Calculated properties

ωB97M-V//ωB97X-D3(BJ) gives gaseous NiCl2(SMe2) (name: dichloro(dimethyl sulfide)nickel) (remark: not checked against measurements; spin-contaminated) a vertical ionisation energy (VIE) of 9.56 eV.
r2SCAN-D4//ωB97X-D3(BJ) gives gaseous SeCl(OEt) (name: chloro(ethoxo)selenium) (remark: not checked against measurements) a vertical ionisation energy (VIE) of 8.66 eV, an adiabatic ionization energy of 8.36 eV, a vertical first electron affinity of 0.22 eV, an EA_adiab of 1.81 eV and an anion vertical detachment energy of 3.19 eV.
CCSD(T)//ωB97X-D3(BJ) predicts that gaseous Ta(O)H2 (name: dihydridooxotantalum) (remark: not checked against measurements) has a vertical ionisation energy (VIE) of 8.39 eV, an adiabatic ionization energy of 8.07 eV and a vertical first electron affinity of 1.05 eV.
B2GP-PLYP-D3(BJ)//ωB97X-D3(BJ) predicts that gaseous PH2(SiMe3) (name: (trimethylsilyl)phosphine) (remark: not checked against measurements) has a vertical ionisation energy (VIE) of 9.05 eV and an adiabatic ionization energy of 8.19 eV.
r2SCAN-D4//ωB97X-D3(BJ) gives gaseous GaMe3(C2H4) (name: (ethylene)trimethylgallium) (remark: not checked against measurements) a vertical ionisation energy (VIE) of 8.82 eV, an adiabatic ionization energy of 7.92 eV, an EA_adiab of 0.58 eV and an anion vertical detachment energy of 1.84 eV.
r2SCAN-D4//ωB97X-D3(BJ) predicts that gaseous HfCl3(StBu) (name: (tert-butanethiolato)trichlorohafnium) (remark: not checked against measurements) has a vertical ionisation energy (VIE) of 9.12 eV, an adiabatic ionization energy of 8.78 eV, a vertical first electron affinity of 0.78 eV, an EA_adiab of 1.05 eV and an anion vertical detachment energy of 1.68 eV.
CCSD(T)//ωB97X-D3(BJ) gives gaseous BCl(OtBu) (name: (tert-butoxo)chloroboron) (remark: not checked against measurements) a vertical ionisation energy (VIE) of 7.86 eV, an adiabatic ionization energy of 6.10 eV, a vertical first electron affinity of 0.37 eV, an electron affinity (adiabatic, anion in loosely held pieces) of 1.34 eV and a VDE of the anion (dissociated into weakly bound fragments) of 4.39 eV.
CCSD(T)//ωB97X-D3(BJ) predicts that gaseous TeH(SiMe3) (name: hydrido(trimethylsilyl)tellurium) (remark: not checked against measurements) has a vertical ionisation energy (VIE) of 8.23 eV and an adiabatic ionization energy of 7.99 eV.
CCSD(T)//ωB97X-D3(BJ) predicts that gaseous InCl2(NH2) (name: amidodichloroindium) (remark: not checked against measurements) has a vertical ionisation energy (VIE) of 10.27 eV, an adiabatic ionization energy of 9.42 eV, a vertical first electron affinity of 0.56 eV, an EA_adiab of 1.75 eV and an anion vertical detachment energy of 3.01 eV.
B2GP-PLYP-D3(BJ)//ωB97X-D3(BJ) predicts that gaseous GeF3 (name: trifluorogermyl radical) (remark: not checked against measurements) has a vertical ionisation energy (VIE) of 11.47 eV, an adiabatic ionization energy of 10.08 eV, a vertical first electron affinity of 2.94 eV, an EA_adiab of 3.74 eV and an anion vertical detachment energy of 4.42 eV.
r2SCAN-D4//ωB97X-D3(BJ) predicts that gaseous IrBr (name: iridium monobromide) (remark: not checked against measurements) has a vertical ionisation energy (VIE) of 8.85 eV and an adiabatic ionization energy of 8.78 eV.
ωB97M-V//ωB97X-D3(BJ) predicts that gaseous S(O)H (name: hydridooxosulfur) (remark: not checked against measurements) has a vertical ionisation energy (VIE) of 10.11 eV, an adiabatic ionization energy of 9.98 eV, a vertical first electron affinity of 1.08 eV and an anion vertical detachment energy of 1.32 eV.
PBE0-D3(BJ)//ωB97X-D3(BJ) gives gaseous Mo(CO)2(PF3) (name: dicarbonyl(trifluorophosphine)molybdenum) (remark: not checked against measurements) a vertical ionisation energy (VIE) of 8.41 eV, an adiabatic ionization energy of 8.06 eV, a vertical first electron affinity of 1.33 eV, an EA_adiab of 1.43 eV and an anion vertical detachment energy of 1.51 eV.
PBE0-D3(BJ)//ωB97X-D3(BJ) predicts that gaseous SiMe2(NH2) (name: amidodimethylsilicon) (remark: not checked against measurements) has a vertical ionisation energy (VIE) of 6.84 eV, an adiabatic ionization energy of 5.73 eV, a vertical first electron affinity of 0.02 eV, an EA_adiab of 0.62 eV and an anion vertical detachment energy of 1.36 eV.
B2GP-PLYP-D3(BJ)//ωB97X-D3(BJ) predicts that gaseous SiMe(vinyl) (name: methyl(vinyl)silicon) (remark: not checked against measurements) has a vertical ionisation energy (VIE) of 8.08 eV, an adiabatic ionization energy of 7.59 eV, a vertical first electron affinity of 0.47 eV, an EA_adiab of 0.68 eV and an anion vertical detachment energy of 0.79 eV.
B2GP-PLYP-D3(BJ)//ωB97X-D3(BJ) predicts that gaseous Bi(SH)2 (name: bis(sulfanyl)bismuth) (remark: not checked against measurements) has a vertical ionisation energy (VIE) of 7.56 eV, an adiabatic ionization energy of 7.23 eV, a vertical first electron affinity of 1.60 eV, an EA_adiab of 1.96 eV and an anion vertical detachment energy of 2.07 eV.
PBE0-D3(BJ)//ωB97X-D3(BJ) gives gaseous Cu(CO)2 (name: dicarbonylcopper) (remark: not checked against measurements) a vertical ionisation energy (VIE) of 6.40 eV, an adiabatic ionization energy of 6.25 eV, a vertical first electron affinity of 0.84 eV, an EA_adiab of 0.94 eV and an anion vertical detachment energy of 1.03 eV.
PBE0-D3(BJ)//ωB97X-D3(BJ) gives gaseous TiCp(NH2)2 (name: diamido(cyclopentadienyl)titanium) (remark: not checked against measurements) a vertical ionisation energy (VIE) of 6.33 eV, an adiabatic ionization energy of 6.23 eV, an EA_adiab of -0.03 eV and an anion vertical detachment energy of 0.31 eV.
PBE0-D3(BJ)//ωB97X-D3(BJ) gives gaseous AlF3(py) (name: trifluoro(pyridine)aluminium) (remark: not checked against measurements) a vertical ionisation energy (VIE) of 10.97 eV, an adiabatic ionization energy of 10.57 eV, a vertical first electron affinity of 0.74 eV, an EA_adiab of 1.21 eV and an anion vertical detachment energy of 1.54 eV.
ωB97M-V//ωB97X-D3(BJ) gives gaseous InClBr2 (name: dibromochloroindium) (remark: not checked against measurements) a vertical ionisation energy (VIE) of 10.95 eV, an adiabatic ionization energy of 10.32 eV, a vertical first electron affinity of 1.16 eV, an EA_adiab of 2.43 eV and an anion vertical detachment energy of 3.41 eV.
B2GP-PLYP-D3(BJ)//ωB97X-D3(BJ) predicts that gaseous CuCl(CNMe) (name: chloro(methyl isocyanide)copper) (remark: not checked against measurements; the double hybrid and the other functionals disagree; an electronic state is unsure) has a vertical ionisation energy (VIE) of 9.89 eV and an adiabatic ionization energy of 9.91 eV.
PBE0-D3(BJ)//ωB97X-D3(BJ) gives gaseous S2F10 (name: disulfur decafluoride) a vertical ionisation energy (VIE) of 13.03 eV and an adiabatic ionization energy of 11.03 eV.
PBE0-D3(BJ)//ωB97X-D3(BJ) gives gaseous Ti(NH2)4 (name: tetraamidotitanium) (remark: not checked against measurements) a vertical ionisation energy (VIE) of 8.63 eV, an adiabatic ionization energy of 7.90 eV, an EA_adiab of 0.11 eV and an anion vertical detachment energy of 0.70 eV.
B2GP-PLYP-D3(BJ)//ωB97X-D3(BJ) predicts that gaseous Mo(NtBu)2Me2 (name: bis(tert-butylimido)dimethylmolybdenum) (remark: not checked against measurements; spin-contaminated) has a vertical ionisation energy (VIE) of 8.75 eV and an adiabatic ionization energy of 8.12 eV.